{"formula": "monoclinic Rb2PbGe2S6", "sg": "C2/c, No. 15", "xc": "r2SCAN+rVV10", "electric field gradient (EFG) Vzz at germanium nuclei [×10²¹ V/m²]": 7.21, "Ge quadrupolar asymmetry parameter ηQ": 0.86, "Ge quadrupolar coupling magnitude [MHz]": 34.2, "highest nuclear quadrupole resonance frequency of germanium [MHz]": 5.34}
{"formula": "AuCu3-type NpGa3", "xc": "r²SCAN", "electric field gradient (EFG) Vzz at gallium nuclei [×10²¹ V/m²]": 8.80, "Ga quadrupolar asymmetry parameter ηQ": 0.23, "Ga quadrupolar coupling magnitude [MHz]": 36.4, "highest nuclear quadrupole resonance frequency of gallium [MHz]": 18.4}
{"formula": "YIr3Si2", "sg": "P6/mmm", "xc": "r²SCAN", "electric field gradient (EFG) Vzz at yttrium nuclei [×10²¹ V/m²]": 1.55, "Y quadrupolar asymmetry parameter ηQ": 0.00, "electric field gradient (EFG) Vzz at silicon nuclei [×10²¹ V/m²]": -3.59, "Si quadrupolar asymmetry parameter ηQ": 0.00}
{"formula": "cubic Na6CdCl8", "sg": "Fm-3m, No. 225", "xc": "r²SCAN", "electric field gradient (EFG) Vzz at sodium nuclei [×10²¹ V/m²]": 0.138, "Na quadrupolar asymmetry parameter ηQ": 0.47, "Na quadrupolar coupling magnitude [MHz]": 0.347, "highest nuclear quadrupole resonance frequency of sodium [MHz]": 0.180, "electric field gradient (EFG) Vzz at cadmium nuclei [×10²¹ V/m²]": 0.00}
{"formula": "rhombohedral Rb3NaU3S8", "sg": "R-3m, No. 166", "xc": "r2SCAN+rVV10", "electric field gradient (EFG) Vzz at rubidium nuclei [×10²¹ V/m²]": -5.29, "Rb quadrupolar asymmetry parameter ηQ": 0.76, "Rb quadrupolar coupling magnitude [MHz]": 17.1, "highest nuclear quadrupole resonance frequency of rubidium [MHz]": 9.31, "electric field gradient (EFG) Vzz at sodium nuclei [×10²¹ V/m²]": 0.43, "Na quadrupolar asymmetry parameter ηQ": 0.00}
{"formula": "BaCaTe2", "sg": "R-3m", "xc": "r2SCAN+rVV10", "electric field gradient (EFG) Vzz at barium nuclei [×10²¹ V/m²]": -1.95, "Ba quadrupolar asymmetry parameter ηQ": 0.00, "Ba quadrupolar coupling magnitude [MHz]": 11.1, "highest nuclear quadrupole resonance frequency of barium [MHz]": 5.56, "electric field gradient (EFG) Vzz at calcium nuclei [×10²¹ V/m²]": 0.35, "Ca quadrupolar asymmetry parameter ηQ": 0.00}
{"formula": "V3Pd", "sg": "Cmmm", "xc": "r²SCAN", "electric field gradient (EFG) Vzz at palladium nuclei [×10²¹ V/m²]": -5.95, "Pd quadrupolar asymmetry parameter ηQ": 0.34, "Pd quadrupolar coupling magnitude [MHz]": 95.0, "highest nuclear quadrupole resonance frequency of palladium [MHz]": 27.9}
{"formula": "monoclinic Ni8Si2As", "sg": "C2/m, No. 12", "xc": "r²SCAN", "electric field gradient (EFG) Vzz at silicon nuclei [×10²¹ V/m²]": 1.36, "Si quadrupolar asymmetry parameter ηQ": 0.03, "electric field gradient (EFG) Vzz at arsenic nuclei [×10²¹ V/m²]": -5.50, "As quadrupolar asymmetry parameter ηQ": 0.56, "As quadrupolar coupling magnitude [MHz]": 41.4, "highest nuclear quadrupole resonance frequency of arsenic [MHz]": 21.7}
{"formula": "triclinic Sr4Hf3ZrO12", "sg": "P-1, No. 2", "xc": "r²SCAN", "electric field gradient (EFG) Vzz at zirconium nuclei [×10²¹ V/m²]": 1.05, "Zr quadrupolar asymmetry parameter ηQ": 0.42, "Zr quadrupolar coupling magnitude [MHz]": 4.46, "highest nuclear quadrupole resonance frequency of zirconium [MHz]": 1.30}
{"formula": "tetragonal Ta2MoSi2", "sg": "P4/mbm, No. 127", "xc": "r²SCAN", "electric field gradient (EFG) Vzz at tantalum nuclei [×10²¹ V/m²]": -2.58, "Ta quadrupolar asymmetry parameter ηQ": 0.73, "Ta quadrupolar coupling magnitude [MHz]": 198, "highest nuclear quadrupole resonance frequency of tantalum [MHz]": 40.0, "electric field gradient (EFG) Vzz at molybdenum nuclei [×10²¹ V/m²]": 3.96, "Mo quadrupolar asymmetry parameter ηQ": 0.00}
{"formula": "C7H7NS5", "sg": "P21/c", "xc": "r2SCAN+rVV10", "electric field gradient (EFG) Vzz at nitrogen nuclei [×10²¹ V/m²]": -7.86, "N quadrupolar asymmetry parameter ηQ": 0.05, "N quadrupolar coupling magnitude [MHz]": 3.88, "highest nuclear quadrupole resonance frequency of nitrogen [MHz]": 2.96}
{"formula": "tetragonal MgCdGa4S8", "sg": "P-4, No. 81", "xc": "r²SCAN", "electric field gradient (EFG) Vzz at magnesium nuclei [×10²¹ V/m²]": 0.84, "Mg quadrupolar asymmetry parameter ηQ": 0.00, "Mg quadrupolar coupling magnitude [MHz]": 4.02, "highest nuclear quadrupole resonance frequency of magnesium [MHz]": 1.21, "electric field gradient (EFG) Vzz at cadmium nuclei [×10²¹ V/m²]": 3.89, "Cd quadrupolar asymmetry parameter ηQ": 0.00}